Calculated properties

Formula & Symmetry & Method & Theoretical smallest direct gap [eV] \\
\hline
Nb$_{2}$MoO$_{8}$ & Cmm2 & hybrid DFT (HSE06) & 2.954 \\